First-principles data

Calculations on FeCr2Te4 (C2/m) with r²SCAN yield an enthalpy of formation of -0.31 eV per atom. Calculations on a defect pair of Al at the Si position and P at the Si position in sinoite (disilicon dinitride oxide) with HSE06 yield a donor level (+1/0) above E_v of 0.22 eV, a donor level (+1/0) below E_c of 6.39 eV, a transition level (0/−2) above E_v of 5.40 eV and a transition level (0/−2) below E_c of 1.21 eV.